Task: estimate the r²SCAN+rVV10 result for RbEuS2 [R-3m].
Answer: site-projected magnetic moment of Eu 6.31 μB and site-projected magnetic moment of S -0.18 μB